rhombohedral Rh7Ru5 (R-3m), (0001) facet / PET-MAD, on structures that it relaxed and DFT didn't (remark: on the RuRh3 side of (0001), nearest to Rh) / N2 dissociation final-state energy EFS (adjacent fragments, ML potential energies and geometries) -0.20 eV